We ran r²SCAN on an In atom (neighbours O at 2.05, 2.10, 2.16, 2.20 and 2.30 Å; nearest metal Zn at 3.02 Å) in amorphous InGaZnO4 (cooled at 3 K/ps) (defect-free, quenched sample 8) (remark: not checked against measurements; a learned potential made the glass) and found that its In 1s binding energy shift in the initial-state approximation, relative to the In mean in the pristine film is 0.42 eV.